## Ga–O bond-breaking reaction of the Ga₂O₃ model cluster Ga(OH)₂(H₂O)-OGa(OH)₂(H₂O) with AcOH in water, with 3 extra explicit water molecules and 1 M etchant, route where the new group first attaches to the metal
r2SCAN-D4/SMD//B3LYP-D4 results
remark: this method missed its lab check; includes the metal's uptake of water; the metal may hold too few waters; forms with a further bridge, which can be much lower, were left out
G_rel of the intermediate after coordination of a new non-water ligand to the metal and before bond cleavage (25 °C, reference: separated reactants): -40.5 kJ mol⁻¹
G(product complex) − G(separated reactants) at 25 °C: -19.7 kJ mol⁻¹